Calculated properties

SnGe4Pb [P3m1] by DFT-PBEsol → atomic volume 27.6 Å3/atom